First-principles data

Q: What does r2SCAN+rVV10 give for the (10-14) surface of Ba2BN2Br (space group R-3m, rhombohedral)?
A: The ionization energy is 3.60 eV.